First-principles data

## CsVSe2 (C2/c), (001) surface, 5.3 Å film
r2SCAN meta-GGA results
mean nearest-neighbour (NN) spacing: 2.657 Å
separation of the film's two opposite outermost atomic planes: 4.092 Å
shortest nearest-neighbor distance: 2.254 Å

## Cs<sub>2</sub>MoOF<sub>5</sub>, (100)-oriented film, about 10 Å thick ({110} on the underlying cubic axes), with Br for the outermost F
GGA-PBEsol results
mean nearest-neighbour (NN) spacing: 2.245 Å
thickness between the outermost atoms: 10.54 Å
minimum distance d<sub>min</sub> from a substitution site to any atom in the rest of the slab: 2.473 Å

## LiInSi<sub>2</sub>O<sub>6</sub> clinopyroxene, (0 0 1) surface plane, 5.1 Å film
r2SCAN meta-GGA results
mean nearest-neighbour (NN) spacing: 1.682 Å
separation of the film's two opposite outermost atomic planes: 5.221 Å
shortest nearest-neighbor distance: 1.574 Å

## NaLiTa<sub>2</sub>S<sub>4</sub> (P-3m1), (11-20) surface plane, 8.3 Å film
r2SCAN meta-GGA results
mean nearest-neighbour (NN) spacing: 2.474 Å
separation of the film's two opposite outermost atomic planes: 7.494 Å
shortest nearest-neighbor distance: 2.343 Å